Within r2SCAN, Sc₃GaAl₂ (P4/mmm) is found to have a volume of 19.0 Å³ per atom.
HfV₂Mn₃ (P4/mmm) was studied in r2SCAN, where its states at Fermi level with spin-orbit coupling equals 0.58 per eV per atom and its cohesive energy with spin-orbit coupling equals 4.32 eV/atom.
CrVF6 (R-3) was studied in HSE06, where its sizes of the largest moments within atomic spheres (Cr) equals 2.45 μB and its sizes of the largest moments within atomic spheres (V) equals 1.56 μB.
Within r2SCAN, BaLaPd₂In₄ (Amm2) is found to have a states at the Fermi level per eV per atom of its element (Ba 5d) of 0.45, a states at the Fermi level per eV per atom of its element (La 5d) of 1.03, a states at the Fermi level per eV per atom of its element (La 4f) of 0.093, a states at the Fermi level per eV per atom of its element (Pd 4d) of 0.14, a states at the Fermi level per eV per atom of its element (In 5s) of 0.081 and a states at the Fermi level per eV per atom of its element (In 5p) of 0.47.
Zr₃C₂As (P6₃/mmc) was studied in r2SCAN, where its nearest neighbours (Zr–C) equals 2.32 Å and its nearest neighbours (Zr–As) equals 2.75 Å.
Within r2SCAN+rVV10, Pt₂Te (Cmcm) is found to have an interband ε2 (3 eV) of 13 and an interband ε2 (5 eV) of 5.9.
Within r2SCAN, ScMgAg3 (Cmcm) is found to have a wavelength (dip in reflectance) of 410 nm and a reflectance (dip in reflectance) of 41 %.
BaWN₃ (P2₁/c) was studied in r2SCAN, where its formation energy equals -0.79 eV per atom.
Within r2SCAN, BaCa₂In₆O₁₂ (P-6) is found to have a field gradient Vzz (Ba) of 31.2 ×10²¹ V/m², a field gradient's asymmetry (Ba) of 0.00, a quadrupole coupling size (Ba) of 178 MHz and a highest NQR line (Ba) of 89.1 MHz.
Within r2SCAN+rVV10, RbHfSe₂F (P2₁/m) is found to have an electron density of states mass of 3.0 m_e, an effective density of conduction states at 300 K of 1.3e+20 per cm³, a distance to the next conduction band of 0.37 eV, a hole mass of 0.45 m_e, a hole density of states mass of 1.9 m_e and an effective density of valence states at 300 K of 6.7e+19 per cm³.
K2CuSnCl5 (Cmc21) was studied in r2SCAN+rVV10, where its calculated least direct gap with spin-orbit coupling equals 1.96 eV.
Measurements on S (native sulfur, Fddd) find a band gap of 2.6 eV (approximate). S (Fddd) was studied in HSE06, where its calculated band gap equals 2.58 eV.
FeCo₂Ni (P4/mmm) was studied in r2SCAN, where its width of hyperbolic range equals 0.00 eV and its mean interband ε2 from 800 to 2500 nm equals 22.
Ag₂NiInF₇ (Imma) was studied in r2SCAN+U, where its distance to the next valence band of its spin equals 0.00 eV.
Within r2SCAN, Ag₃Te (Pm-3m) is found to have a plasma frequency of 5.83 eV, a rms Fermi velocity of 11.2 ×10⁵ m/s and a resistivity times mean free path of 16.8 ×10⁻¹⁶ Ω m².
Ba8RhPd5 (I-4) was studied in r2SCAN, where its bulk modulus equals 28 GPa.
PdAgAuBi (F-43m) was studied in r2SCAN, where its colour CIELAB (L*) equals 84, its colour CIELAB (a*) equals -1, its colour CIELAB (b*) equals 6 and its colour CIELAB (C*) equals 6.
MgPtGa₂ (Cmcm) was studied in r2SCAN, where its width of hyperbolic range equals 0.00 eV and its mean interband ε2 from 800 to 2500 nm equals 31.
CaYNb₂O₇ (Imma) was studied in r2SCAN shifted to the HSE06 gap, where its calculated onset above band gap equals 0.17 eV, its onset of direct absorption at 10 per μm equals 1.68 eV, its direct absorption at 589 nm equals 5.5 per μm and its efficiency of an ideal solar cell 0.5 μm thick by direct absorption equals 24.8 %.
Within r2SCAN, LaSc₃Zn₂ (P4/mmm) is found to have a log moment slope with log volume of -0.80 and a hydrostatic bulk modulus of 56.7 GPa.
Within r2SCAN, Gd₃Ga₂ (I4/mcm) is found to have an electrons per atom (filled shells, Ga 4p) of 2.4 and a band centre from the Fermi level (filled shells, Ga 4p) of -1.31 eV.
Within r2SCAN, Pd₄AuZn₃ (P4/mmm) is found to have a mean Bader basin volume (Pd) of 16.2 Å³, a mean Bader basin volume (Au) of 18.3 Å³ and a mean Bader basin volume (Zn) of 11.1 Å³.
Li₂Pt₂Zn₃Al (P-4m2) was studied in r2SCAN, where its mean Bader charge (Li) equals 0.85 e, its mean Bader charge (Pt) equals -2.09 e, its mean Bader charge (Zn) equals 0.24 e and its mean Bader charge (Al) equals 1.77 e.
Within r2SCAN, Na2ZnCl2F2 (C2/m) is found to have a mean Bader charge (Na) of 0.90 e, a mean Bader charge (Zn) of 1.36 e, a mean Bader charge (Cl) of -0.75 e and a mean Bader charge (F) of -0.82 e.
Within r2SCAN, HfNi₆Sn (P4/mmm) is found to have a plasma frequency of 2.48 eV, a rms Fermi velocity of 3.72 ×10⁵ m/s, a resistivity times mean free path of 32.1 ×10⁻¹⁶ Ω m², a lowest plasma frequency of 2.46 eV, a highest plasma frequency of 2.49 eV and a resistivity times mean free path along best axis of 31.1 ×10⁻¹⁶ Ω m².
Ca2La6CoRu (Fm-3m) was studied in r2SCAN, where its site moments (Co) equals -0.30 μB and its site moments (Ru) equals 0.06 μB.
orthorhombic PtBi₂ was studied in r2SCAN+rVV10, where its mean Bader basin volume (Pt) equals 24.1 Å³ and its mean Bader basin volume (Bi) equals 26.8 Å³.
NaTl₂MnCl₆ (I4/m) was studied in HSE06, where its calculated band gap equals 1.62 eV.
Within r2SCAN+U+rVV10 shifted to the HSE06 gap, NaVBr₄ (P-1) is found to have a refractive index at 589 nm (at 45° from b) of 1.92, a refractive index at 589 nm (at 33° from a) of 2.13 and a refractive index at 589 nm (at 46° from c) of 2.19.
Within r2SCAN, LaPtSi (I4₁md) is found to have a nearest neighbours (Pt–Si) of 2.45 Å and a nearest neighbours (La–Pt) of 3.19 Å.
Within r2SCAN+rVV10, GaPaCl₅ (C2/c) is found to have a formation energy of -1.78 eV per atom.
Within r2SCAN, LaRuIn (C2/m) is found to have a wavelength (dip in reflectance) of 690 nm and a reflectance (dip in reflectance) of 44 %.